KNbTe2 (P63/mmc) / r2SCAN / net magnetization: 0.00 μ_B/atom
MnTaTe (F-43m), (110) face, treated as non-magnetic / r²SCAN+rVV10 / E_vac − EF: 3.94 eV
ZnBe4Se5 (I-4m2), temperature: 300, grain: 20 / r2SCAN / lattice thermal conductivity along the c axis at room temperature (BTE, r2SCAN): 15.23 W/m-K
Zr6ON2 (Pnnm), (010) face / r2SCAN / E_vac − EF: 3.30 eV
TaVO4 (I41md), gap: own, wavelength: 633, thickness: 200 / r²SCAN+U+rVV10 / calculated offset of the absorption edge above Eg: 0.12 eV / calculated Kane parameter Ep for the transition across the lowest direct bandgap: 0.27 eV / index of refraction at 633 nm: 2.18 / double refraction for 633 nm light: 0.455
Cs3Rb6Tl3Re12Te29Se (R3) / r²SCAN+rVV10 / mean atomic volume: 36.0 A^3/atom
IrSbAs (P2_1/c), temperature: 300 / Boltzmann equation in r²SCAN+rVV10 / average lattice thermal conductivity at room temperature from the Boltzmann transport equation with r2SCAN: 25.72 W/m-K / lattice thermal conductivity along the least conductive direction at room temperature (BTE, r2SCAN): 24.80 W/m-K / κL anisotropy (max/min) at room temperature from the r²SCAN phonon BTE: 1.07 / average phonon linewidth-to-frequency ratio at room temperature from the Boltzmann transport equation with r2SCAN: 0.25 % / coherence fraction κC/(κP + κC) at room temperature from r2SCAN BTE calculations: 0.34 %
Mo5Si3Te3Se7S6 (Pm), gap: HSE06, wavelength: 589, thickness: 500 / r²SCAN+rVV10 / calculated Kane parameter Ep for the transition across the lowest direct bandgap: 1.03 eV
BiGe3O8 (Immm) / r2SCAN / formation enthalpy: -1.45 eV atom⁻¹
NiAl2 (Fm-3m) / r2SCAN / density: 4.18 g/cm³ / E_compound − E_competing phases: 90 meV atom⁻¹ / E_coh per atom: 4.39 eV atom⁻¹ / DOS at the Fermi level: 0.42 per eV per atom
iron(III) titanate (Fe2TiO5) (Pbcn) / r²SCAN+U / formation enthalpy: -2.17 eV atom⁻¹ [measured: Fe2TiO5 (pseudobrookite, Cmcm): formation enthalpy = -1753.5 kJ/mol (298 K)]
In5AsP4 (I-4) / r²SCAN+rVV10 / density: 4.94 g/cm³ / E_compound − E_competing phases: 1 meV atom⁻¹ / E_coh per atom: 3.40 eV atom⁻¹